{"compound": "HgMg3Te3Se", "space_group": "Pm", "method": "r2SCAN+SOC", "remark": "doubtful: it includes the strain energy of another functional's geometry", "energy of mixing from HgMg3Te4 and HgMg3Se4 in the Amm2 structure [meV/atom]": 15.85}